Within transition-state theory on HSE06-D3(BJ)//r2SCAN+rVV10 with a ωB97M-V cluster correction, the reaction O-H* + NbCl5 → O-NbCl4* + HCl (first ligand exchange) on α-cristobalite SiO2(101) with 4.9 single silanols per nm² (1.63 nm² cell) (remark: r2SCAN+rVV10 missed its lab check on barriers) is found to have a log10(r/s⁻¹) per free site from the gas at 1 Torr and 400 °C of 4.2, a decadic logarithm of the unimolecular rate constant (s⁻¹) for reaction of the adsorbed complex at 100 °C of 5.5, a decadic logarithm of the unimolecular rate constant (s⁻¹) for reaction of the adsorbed complex at 200 °C of 7.0, a decadic logarithm of the unimolecular rate constant (s⁻¹) for reaction of the adsorbed complex at 300 °C of 8.0 and a decadic logarithm of the unimolecular rate constant (s⁻¹) for reaction of the adsorbed complex at 400 °C of 8.6.

The reaction Si2H6(g) → Si2H5* + H* (dissociative adsorption) at two bonded surface atoms (bare Si and bare Si) on otherwise H-covered Si(110) (1.25 nm² cell) was studied in transition-state theory on HSE06-D3(BJ)//r2SCAN+rVV10 with a ωB97M-V cluster correction (remark: r2SCAN+rVV10 missed its lab check on barriers), where its log10(rate/s⁻¹) per free site from the gas at 1 Torr, 400 °C equals 2.1, its log10(rate/s⁻¹) per free site from the gas at 1 Torr, 600 °C equals 2.0, its log10(rate/s⁻¹) per free site from the gas at 1 Torr, 800 °C equals 2.0, its log10(rate/s⁻¹) per free site from the gas at 1 Torr, 1000 °C equals 2.0, its log k (base 10, s⁻¹) referenced to the adsorbed state, T = 400 °C equals 9.2 and its log k (base 10, s⁻¹) referenced to the adsorbed state, T = 600 °C equals 9.9.

The etch step (*Ge)(*GeH)(*Si)Si(OH) + H2O(g) → (*Ge)(*Si)Si(OH)2 + *GeH2 (H2O breaking the Si-Ge dimer bond) on dimerized Si0.5Ge0.5(100)-(2×1) with all dimer atoms singly capped by hydrogen (initial coordination shell of Si: O at 1.66 Å, Si at 2.36 Å, two Ge at 2.40 and 2.46 Å, rupture of the 2.46 Å bond, supercell area 1.22 nm²) was studied in transition-state theory on HSE06-D3(BJ)//r2SCAN+rVV10 with a ωB97M-V cluster correction (remark: r2SCAN+rVV10 missed its lab check on barriers; one random arrangement of the alloy), where its log10(r/s⁻¹) for barrier crossing per vacant site from the gas at 1 Torr and 25 °C equals -11.2, its log10(r/s⁻¹) for barrier crossing per vacant site from the gas at 1 Torr and 250 °C equals -5.3, its log10(r/s⁻¹) for barrier crossing per vacant site from the gas at 1 Torr and 600 °C equals -2.0, its decadic logarithm of the barrier-crossing rate constant in s⁻¹ from the adsorbed state at 25 °C equals -7.7, its decadic logarithm of the barrier-crossing rate constant in s⁻¹ from the adsorbed state at 250 °C equals 0.8 and its decadic logarithm of the barrier-crossing rate constant in s⁻¹ from the adsorbed state at 600 °C equals 5.3.